Calculated properties

## ferroelectric t-PbZr0.5Ti0.5O3(001) (space group P4mm) between O-terminated RuO2(101) electrodes in short circuit, 11 cation planes thick, ending in PbO, ordered alloy, rutile RuO2 strained to fit the film, single domain
PBEsol on r²SCAN+rVV10 geometries results
remark: not checked against measurements; the electrode is strained by up to 5.5%; an interface reacted
internal electric field along the film normal (positive along the polarization): -3.4 MV/cm

## short-circuited RuAl(001)/Al0.67Sc0.33N(0001)/RuAl(001) capacitor with a wurtzite film and Al-terminated electrodes, 8 cation planes thick, ordered alloy with zigzag chains of the rarer cation, CsCl-type RuAl strained to fit the film, abrupt single-domain model
LDA on r²SCAN+rVV10 geometries results
remark: not checked against measurements; the electrode is strained by up to 5.5%
internal electric field along the film normal (positive along the polarization): 0.5 MV/cm

## a shorted capacitor of wurtzite AlN (0001) between Pt(111) electrodes, 12 cation planes thick, fcc Pt strained to fit the film, abrupt single-domain model
RPBE on r²SCAN+rVV10 geometries results
remark: not checked against measurements; an electrode reconstructed
internal electric field along the film normal (positive along the polarization): -0.2 MV/cm

## short-circuited MIM structure (insulator: wurtzite AlN(0001), electrodes: VN(001)), 8 cation planes thick, rock-salt VN strained to fit the film, abrupt single-domain model
LDA on r²SCAN+rVV10 geometries results
remark: not checked against measurements; the electrode is strained by up to 7.3%; an electrode reconstructed; sensitive to spin
internal electric field along the film normal (positive along the polarization): 0.7 MV/cm

## a shorted capacitor of monoclinic (P21/c) Hf0.5Zr0.5O2 (001) between W(110) electrodes, 8 cation planes thick, ordered alloy, clamped to the polar phase's lattice, twofold axis a along the polar phase's long axis, bcc W strained to fit the film, abrupt single-domain model
r²SCAN+rVV10 results
remark: not checked against measurements
out-of-plane electric field strength in the film: 0.0 MV/cm

## short-circuited TaC(111)/Al0.67Sc0.33N(0001)/TaC(111) capacitor with a wurtzite film and Ta-terminated electrodes, 8 cation planes thick, ordered alloy with zigzag chains of the rarer cation, rock-salt TaC strained to fit the film, abrupt single-domain model
LDA on r²SCAN+rVV10 geometries results
remark: not checked against measurements; carriers spilled into the film in r2SCAN+rVV10, so barriers and fields reflect a pinned band edge, not the interface
internal electric field along the film normal (positive along the polarization): -6.3 MV/cm

## metal–ferroelectric–metal stack (P4mm BaTiO3 (001) film, RhAl (001) electrodes with Rh termination, short-circuited), 17 cation planes thick, ending in TiO2, CsCl-type RhAl strained to fit the film, abrupt single-domain model
LDA on r²SCAN+rVV10 geometries results
remark: not checked against measurements; the electrode is strained by up to 5.7%; carriers spilled into the film in r2SCAN+rVV10, so barriers and fields reflect a pinned band edge, not the interface
internal electric field along the film normal (positive along the polarization): -1.3 MV/cm

## short-circuited Ru(0001)/Pca2_1-Hf0.5Zr0.5O2(001)/Ru(0001) heterostructure, 8 cation planes thick, ordered alloy, hcp Ru strained to fit the film, abrupt single-domain model, polarization counted from cubic fluorite
RPBE on r²SCAN+rVV10 geometries results
remark: not checked against measurements; the electrode is strained by up to 5.9%
internal electric field along the film normal (positive along the polarization): 1.1 MV/cm

## orthorhombic (Pca2_1) HfO2(001) ferroelectric capacitor with C-terminated TaC(111) electrodes at zero bias, 8 cation planes thick, rock-salt TaC strained to fit the film, single domain, polarization counted from cubic fluorite
r²SCAN+rVV10 results
remark: not checked against measurements; an electrode reconstructed; an interface reacted
internal electric field along the film normal (positive along the polarization): 2.5 MV/cm

## wurtzite-structured Al0.67Sc0.33N(0001) thin film with rhenium (0001) top and bottom electrodes shorted together, 8 cation planes thick, ordered alloy with zigzag chains of the rarer cation, hcp Re strained to fit the film, abrupt single-domain model
PBEsol in Quantum ESPRESSO on r²SCAN+rVV10 geometries results
remark: not checked against measurements
internal electric field along the film normal (positive along the polarization): 0.7 MV/cm

## short-circuited metal-ferroelectric-metal stack of orthorhombic Pca2_1 Hf0.5Zr0.5O2(001) with NiO2-terminated LaNiO3(001) on both sides, 8 cation planes thick, ordered alloy, cubic perovskite LaNiO3 strained to fit the film, abrupt single-domain model, polarization counted from cubic fluorite
r²SCAN+rVV10 results
remark: not checked against measurements; the electrode is strained by up to 6.2%; an electrode reconstructed; a band edge is near the Fermi level in r2SCAN+rVV10, so carriers may spill into the film
internal electric field along the film normal (positive along the polarization): -2.2 MV/cm

## a shorted capacitor of tetragonal (P4mm) BaTiO3 (001) between SrO-ended SrRuO3(001) electrodes, 17 cation planes thick, ending in TiO2, cubic perovskite SrRuO3 strained to fit the film, abrupt single-domain model, with Zr in place of all the outermost cations at its top interface, polarized away from the top interface
r²SCAN+rVV10 results
remark: not checked against measurements; a band edge is near the Fermi level in r2SCAN+rVV10, so carriers may spill into the film
internal electric field along the film normal (positive along the polarization): -1.9 MV/cm